Simulation summary

When Pd₇₂CuSi₂₃ (No. 1) is calculated with r2SCAN, the ΔH_f is -0.58 eV per atom.